Calculated properties

compound	space group	case	theory	remark	result
beta-gallium sesquioxide	C2/m, no. 12	Ca–Al complex (Ca_Ga–Al_Ga), charge 0, spin 1/2, on the Ga site with 6 O at a mean 2.00 Å and the Ga site with 6 O at a mean 2.00 Å, about C1 symmetry, nucleus: O with 2 Ga at 1.87 to 1.88 Å and 1 Al at 1.90 Å, 2.6 Å from the atom with the most spin	r2SCAN on HSE06 geometries	in a test radical the isotropic part was over 25% off the all-electron value	¹⁷O isotropic hyperfine coupling constant -19.2 MHz; anisotropic part b of the ¹⁷O hyperfine interaction (A∥ = a_iso + 2b) -17.2 MHz
subsurface interstitial S under the Si-terminated ZrSi2(021) surface	-	axes c < a < b, 1.6 S atoms/nm², most stable site 2.58 to 5.16 Å deep	BEEF-vdW on rescaled rev-vdW-DF2 geometries	the same calculation in rev-vdW-DF2 missed its lab check on pure metals; metastable, as a structure with a displaced host atom lies over 1 eV lower	energy change on absorbing S from H2S(g) and releasing H2(g) (negative if energetically favourable) 4.36 eV; ΔE vs. S(ads) 6.35 eV
the reaction MoOCl4* → MoOCl3* + Cl* on Si-terminated Mo3Si(110) precovered with 14.8 O per nm²	-	1.35 nm² cell	rev-vdW-DF2	this method missed its lab check on clean surfaces' barriers; the layer has a lower arrangement that the search missed; the surface itself rearranges; the layer rearranges into a higher form than its reference, and a lower one may exist; any barrier to entering the layer is left out	E_TS − E(gas-phase reactant) 0.17 eV
reaction Rh(EtCp)(chd)* → Rh(cyclo[CH2CHCHCHCHCH])(EtCp)* + H* on Rh(111) precovered with 7.6 CO per nm²	-	1.57 nm² cell, chd: 1,3-cyclohexadiene	RPBE//rev-vdW-DF2	the reactant is unbound in this method, so this means little; the top lies below the separated reactants or products	forward activation barrier from the adsorbed reactant -0.09 eV
sinoite (disilicon dinitride oxide)	-	Ni interstitial (Ni_i), ground-state configuration along the migration path	DFT (PBEsol)	a rival form or path lies close; not checked against measurements	V_rel (q = +1, E_F = VBM) -5.3 Å3; trace of the relaxation volume tensor for q = +1, E_F at the CBM 5.1 Å3
Co diffusion along the coincidence interface of Cu(111) with N-terminated wurtzite AlN(000-1)	-	commensurate 13:9 interface supercell, rotated 13.9°, AlN strained -2.2%/-2.2%	DFT (r2SCAN)	this method missed its lab check; an idealized interface; may depend on the cell's width; the cell's two interfaces act on each other across the thin layer	activation energy Q for diffusion parallel to [-101], incl. any defect formation 0.87 eV; activation energy Q for diffusion parallel to [1-21], incl. any defect formation 0.87 eV; minimum activation energy over directions, referenced to bulk diffusion -1.11 eV; effective boundary activation energy with segregation, Q_gb + E_seg, minus the bulk activation energy (lowest-Q direction) -1.38 eV
CoCl2 (10-14) with one CoCl2 unit added	-	reaction Co* + 2 Cl* + 2 N2H4(g) → CoCl2(N2H4)2(g) at the added Co atom (originally bonded to 4 Cl), 1.49 nm^2 surface supercell	r2SCAN+rVV10	not checked against measurements; another spin state is close in energy	overall reaction energy per removed atom -1.26 eV
T-phase (P4mm) BaTiO3 (001) layer between two grounded Pt (001) contacts	-	17 cation planes, BaO-terminated, fcc Pt strained to the film, abrupt single-domain model, with Sr in place of all the outermost cations at the top interface	PBEsol on r2SCAN+rVV10 geometries	not checked against measurements; such voltages were far off in lab checks, mostly with the wrong sign	built-in bias from the top-minus-bottom electron barrier difference at zero electric displacement -0.17 V
(0001) surface of fluorinated α-Al2O3, 10.2 F atoms/nm²	-	ligand transfer F* + AlCl(CH3)2 → CH3* + AlFCl(CH3), which hands CH3 to a top Al atom (originally bonded to 2 O and 2 F), 1.37 nm^2 surface supercell	RPBE//r2SCAN+rVV10	r2SCAN+rVV10 missed its lab check on barriers; a higher saddle may lie on the way; a more strongly bound state lies off this path; the starting site has a lower form	overall barrier including desorption (largest rise from any state to a later one) 0.70 eV
shorted capacitor of polar (Pca21) Hf0.5Zr0.5O2 (001) on Ti-ended TiN(111) and under RuAl(110)	-	8 cation planes thick, ordered alloy, rock-salt TiN and CsCl-type RuAl strained to fit the film, abrupt single-domain model, polarization counted from cubic fluorite	LDA on r2SCAN+rVV10 geometries	not checked against measurements; such voltages were far off in lab checks, mostly with the wrong sign	built-in bias from the top-minus-bottom electron barrier difference at zero electric displacement 0.88 V
arsenic vacancy near the interface of (110)-oriented In0.5Ga0.5As with Al2O3	-	0.6 Å into the In0.5Ga0.5As from interface 1, the upper (110) face of In0.5Ga0.5As against Al2O3, at a site bonded to 1 Al + 2 Ga + 1 In	hybrid DFT (HSE06)	one site in one model; shallow levels aren't counted; includes a wider rearrangement of the stack	stable defect charge at E_F − E_V = 0, with E_V that of In0.5Ga0.5As 1 e; stable charge state for the Fermi level at the In0.5Ga0.5As conduction band minimum -1 e
wurtzite GaN with Sr on 25% of the cation sites and Hf on 25% of the cation sites	-	stress-free, one quasi-random Ga24Sr12Hf12N48 cell, uniform polarization reversal through the layered hexagonal structure	DFT (r2SCAN)	not checked against measurements	polarization switching barrier 200.2 meV per formula unit; ΔE between final and initial polarization states, E_final − E_initial, with dopants kept on their original sites -4.9 meV per formula unit; P_s along c (ΔP/2) 99.7 μC cm⁻²
single fluorine atom on a suspended graphene membrane with one six-membered ring removed and the 6 pore-rim atoms replaced by oxygen	-	-	RPBE-D3(0) on r2SCAN+rVV10 geometries	barely checked against measurements	energy released on binding the free atom at its most stable site 2.27 eV; deepest-site energy referenced to half the gas-phase F2 energy, negative if favorable -1.30 eV; ΔE vs a pristine-sheet adatom (deepest site) -0.74 eV
ferroelectric Pca2_1 ZrO2(001) film sandwiched between Ti-terminated TiN(111) electrodes under short-circuit conditions	-	8 cation planes thick, rock-salt TiN strained to fit the film, abrupt single-domain model, polarization counted from cubic fluorite, with 1/2 N added for each outermost cation at its top interface, polarized toward the top interface	PBEsol on r2SCAN+rVV10 geometries	not checked against measurements; includes any change in the interface's reconstruction	uncorrected reaction energy for N uptake by the stoichiometric interface from N2 at 0 K -3.84 eV per N added
Si dangling bond (backed by three C) with N in place of the Si near the interface of SiO2 on the polar faces of 4H-SiC (model 3)	-	distance from interface 1 0.7 Å, within 4H-SiC, (0001) Si-face in contact with SiO2	hybrid DFT (HSE06)	one site in one model; the defect moves or rebonds away from this site	total spin moment in charge state +2 0.00 μB; shortest bond distance from the N atom, to a neighbouring C, charge state +2 1.340 Å; Q(N) from IAO analysis, charge state +2 0.04 e
a-In–Ga–Zn–O with cation ratio In:Ga:Zn = 5:1:3	-	O atom (bonded to 1 In, 1 Ga and 2 Zn at 1.88 to 2.25 Å), quenched, defect-free, sample ID 6	DFT (r2SCAN)	such values missed their lab check; a learned potential made the glass	¹⁷O QCC (C_Q) -2.71 MHz; quadrupole asymmetry parameter η 0.52